Within DFT-r2SCAN, the wurtzite polymorph of Al0.67Sc0.33N with P substituting for 2.08 of every 100 anions (σ = 0, monodomain, single SQS configuration, Al32Sc16PN47) (remark: not checked against measurements) is found to have an elastic tensor component C11 of 306 GPa, an elastic tensor component C12 of 147 GPa, an elastic tensor component C13 of 126 GPa, an elastic tensor component C33 of 216 GPa and an elastic tensor component C44 of 100 GPa.
Within r2SCAN+rVV10, (dimethylamino)silane on clean Rh(111) (coverage 1.01 per nm², reacted: split into SiC2H6N (on Rh) and 3 × H (on Rh), 3 Si-H bonds opened) is found to have an adsorbate Bader charge (all original atoms) of 0.65 e and an adsorption-induced work function change of -0.95 eV.
Within DLPNO-CCSD(T)/CBS//B3LYP-D4 plus ωB97M-V/SMD solvation, H3O⁺-promoted acid hydrolysis of the B–O bond of the B(OH)2–OSi(OH)3 cluster in water (model of borosilicate glass) (plus 3 explicit H2O, etchant conc. 1 M, proceeding associatively) (remark: this method missed its lab check; probably too high, as the hydronium must stay beside the bond) is found to have a ΔG‡(25 °C, largest rise from reactants or any earlier minimum) of 83.1 kJ/mol and a log10 of the Eyring rate constant per bond (s⁻¹) at 25 °C and 1 M etchant of -1.8.
Within ωB97X-D3(BJ), the gas-phase abstraction Ru(cymene)(chd) + H → Ru(cyclo[C(C(CH3)2)CHCHC(CH3)CHCH])(chd) + H2 (chd: 1,3-cyclohexadiene, cymene: p-cymene) is found to have an activation entropy ΔS‡ at 298 K and 1 bar for the doublet pathway from isolated reactants of -96.3 J/(mol K) and a ΔZPVE from the separated reactants to the doublet TS of -7.0 kJ/mol.
Within DFT-r2SCAN, a boron interstitial defect (B_{i}) in silicon (in the q = -1 charge state) (remark: such values missed their lab check; one k-point can split like atoms by about 0.3 eV; the frozen core may make Si's shifts 10 to 20% too large) is found to have an initial-state Si 2p core-level binding energy shift relative to the pristine crystal for an atom 3.2 Å from the defect center (higher value of 2 inequivalent site types at that distance) of 0.00 eV, an initial-state Si 2p BE shift vs. pristine bulk (one atom, 3.7 Å from defect center) of -0.29 eV, an initial-state Si 2p core-level binding-energy shift relative to the perfect crystal (single atom 3.9 Å from the defect center, lower value of the 2 inequivalent sites at that distance) of -0.40 eV, an initial-state Si 2p core-level binding energy shift relative to the pristine crystal, averaged over 2 atoms at 3.9 Å from the defect center (higher value of 2 inequivalent site types at that distance) of -0.26 eV, an initial-state Si 2p BE shift vs. pristine bulk (one atom, 4.0 Å from defect center) of -0.16 eV and an initial-state Si 2p BE shift vs. pristine bulk (one atom, 4.1 Å from defect center) of -0.18 eV.
A C atom (in C6H16NSi; bonded to H, 2 C and N; one of 2 alike) of reacted SiH3(NiPr2) (split into C6H16NSi (on Al and O) and H (on Al)) on bare α-Al2O3(0001) (coverage 0.73 per nm²) was studied in PBEsol ΔSCF on r2SCAN+rVV10 geometries (remark: not checked against measurements; other products may be lower), where its core-level C 1s binding-energy shift (relative to C bonded to H, N and 2 C in gaseous SiH3(NiPr2)) equals -0.11 eV.
The reaction H* + H* → H2(g) (recombinative desorption; both atoms leave one Ge atom) with both atoms from the first of two neighbouring top atoms that aren't dimerised (GeH-H and GeH-H) on H-covered Si(001)-2×1, with its top three layers of Ge (2.36 nm² cell) was studied in RPBE//r2SCAN+rVV10 (remark: not checked against measurements; includes a rearrangement after desorption), where its ΔE_des of the gaseous product equals -0.50 eV.
Substitutional copper on the titanium site (Cu_{Ti}) in tetragonal N2 Ta1 Ti1 [I41/amd] (ordered phase of the alloy) was studied in DFT-r2SCAN (remark: not checked against measurements), where its heat of solution of copper (references: bulk Cu and bulk Ti) equals 3.69 eV.
Within PBE0-D3(BJ), the gas-phase reaction Hdmap → CH3N(CH3)CH2CHCH2 + H2O (Hdmap: 1-dimethylamino-2-propanol) (remark: not checked against measurements) is found to have a molar enthalpy of reaction at 298 K of 76.7 kJ/mol and a ΔS_rxn (298 K, 1 bar) of 162 J/(mol K).
Within r2SCAN+rVV10, O2 on the fully Si–H terminated 4H-SiC(0001) surface (intact molecule, surface coverage 1.02 nm^-2) (remark: at best metastable, as a reacted form is lower in r2SCAN+rVV10) is found to have an E_def(surface) of 0.00 eV, an adsorbate distortion energy of 0.00 eV, an interaction energy between the distorted adsorbate and distorted surface of -0.08 eV, a change in nonlocal dispersion energy on adsorption of -0.06 eV, a change in zero-point energy upon adsorption of 0.01 eV and a largest harmonic wavenumber of the adsorbed species of 1623 cm^-1.
An In atom (bonded to 6 O; to 5 O without the defect; 3.78 Å from the defect) at an O vacancy holding one H (charge -1; as H on metal; the missing O was bonded to 3 In; nearest metals In at 1.9 Å, In at 2.2 Å, In at 2.4 Å, In at 2.5 Å and Ga at 3.6 Å) in amorphous In-Ga-Zn oxide (In:Ga:Zn = 5:1:6) was studied in DFT-r2SCAN (remark: not checked against measurements; a learned potential made the glass; it may ionize in a larger cell; metals trap two of the electrons, and in HSE06 such forms are almost never as stable as charge +1; includes a lasting rearrangement of the glass; without the cell's charged background, about 0.2 eV higher per unit of positive charge; with the core hole its sign may differ), where its initial-state In 1s binding energy relative to the average for indium in the defect-free film equals -0.50 eV and its defect-induced initial-state shift in the In 1s binding energy of the same atom equals -0.60 eV.
Within DD-r2SCAN, substitutional tungsten on the hafnium site (W_{Hf}) in monoclinic HZO [Pc] (spin-polarized, total moment 2 μB at charge state 0 and 3 μB at charge state -1) (remark: the host also self-traps holes; such values missed their lab check) is found to have a vertical optical emission energy, defect to valence band, charge -1 before capture of 3.64 eV.
A C atom (in C12H33HfN4; bonded to 3 H and N; one of 4 alike) of reacted Hf(NEtMe)4 (turned into C12H33HfN4 (with H from the slab, on O and Zr)) on hydroxylated (-111) face of monoclinic-phase ZrO2 bearing 4.5 bridging OH groups per square nanometer (surface coverage 0.75 nm⁻²) was studied in r2SCAN on r2SCAN+rVV10 geometries (remark: other products may be lower), where its C Bader charge (ground state) equals 0.37 e, its Bader charge of C with the core hole (hole charge included) equals -0.77 e, its screening electrons gained by the adsorbate with the core hole (Bader count, which overstates charge transfer) equals 0.15 and its max–min spread in initial-state C 1s chemical shifts among like atoms equals 0.37 eV.
the Σ7 (312) twin boundary in B20 CoSi was studied in DFT-r2SCAN (remark: r2SCAN probably overstates its magnetism), where its radius of the largest interstitial hole, to the nearest nucleus equals 1.95 Å.
Within B2GP-PLYP-D3(BJ)//ωB97X-D3(BJ), the gas-phase dissociative electron attachment e⁻ + SiMe3(NiPr2) → SiMe2(NiPr2) + CH3⁻ (remark: not checked against measurements) is found to have a thermochemical threshold at 0 K of 3.81 eV.
Within rev-vdW-DF2, cubic nickel disilicide(210) [Fm-3m] (outer planes as cut: Ni/Si2/Ni/Si2 at depths of 0.0/0.6/1.2/1.8 Å) (remark: not checked against measurements) is found to have an electron work function of 4.67 eV. Experiment gives NiSi2 (Fm-3m) a work function of 5.03 eV.